First-principles data

Within r²SCAN, Fe_i diffusion in MoS2 (bulk 2H, 1+ charge state, unpaired electrons: 3) (remark: this method missed its lab check) is found to have a migration energy barrier Em within the (0 0 1) plane of 0.46 eV.